Computed values

a-InGaZnO$_4$ (cooling rate 270 K/ps), In atom (bonded to 5 O; 3.39 Å from the defect) at an O vacancy holding one H (charge +1; as H on metal; the missing O was bonded to 1 In, 1 Ga and 2 Zn; nearest metals Zn at 1.6 Å, In at 2.2 Å, Zn at 2.6 Å, Ga at 3.1 Å and In at 3.4 Å) by LAK on r²SCAN geometries (remark: such values missed their lab check, which had only other elements; a learned potential made the glass; includes a lasting rearrangement of the glass; the sign means little, as η is near 1) => quadrupole coupling C_Q of ¹¹⁵In -117 MHz
amorphous In-Zn oxide (In:Zn = 5:1), In atom (bonded to 6 O at 2.12 to 2.41 Å), defect-free, quenched sample 1 by HSE06 on r²SCAN geometries (remark: such values missed their lab check, which had only other elements; a learned potential made the glass) => quadrupole coupling C_Q of ¹¹⁵In -229 MHz
amorphous In-Ga-Zn oxide (In:Ga:Zn = 4:1:1), In atom (bonded to 5 O at 2.07 to 2.26 Å), defect-free, quenched sample 4 by LAK on r²SCAN geometries (remark: such values missed their lab check, which had only other elements; a learned potential made the glass) => quadrupole coupling C_Q of ¹¹⁵In -192 MHz
amorphous ternary oxide containing indium and gallium in a mole ratio of 3 to 1, In atom (neighbours O at 2.13, 2.16, 2.17, 2.19 and 2.34 Å; H at 1.89 Å; nearest metal Ga at 3.24 Å; 1.89 Å from the defect) at interstitial H (charge -1; as H on metal; nearest metals In at 1.9 Å, In at 2.0 Å, Ga at 2.8 Å, Ga at 3.2 Å and In at 3.4 Å) by LAK on r²SCAN geometries (remark: such values missed their lab check, which had only other elements; a learned potential made the glass; usually not the lowest form at this charge) => quadrupole coupling C_Q of ¹¹⁵In 159 MHz, field-gradient asymmetry η 0.47